Calculated properties

Mg-doped wurtzite ZnO with Mg on 16.7% of cation sites, unstressed single-domain crystal, disorder represented by a single Zn$_{40}$Mg$_8$O$_{48}$ quasirandom cell
functional: PBEsol
remark: not checked against measurements
elastic tensor component C$_{11}$: 200 GPa
elastic tensor component C$_{12}$: 120 GPa
elastic tensor component C$_{13}$: 106 GPa
elastic tensor component C$_{33}$: 204 GPa
elastic tensor component C$_{44}$: 38 GPa

wurtzite AlN [P63mc], Si on Al's site next to interstitial N, charge 0, atom: N with 1 N at 1.47 Å, 1 Si at 1.65 Å and 3 Al at 2.02 to 2.15 Å, part of the defect
functional: PBEsol ΔSCF on r2SCAN geometries
remark: such values missed their lab check
N 1s core-level shift (CLS) referenced to the ideal bulk crystal: 0.71 eV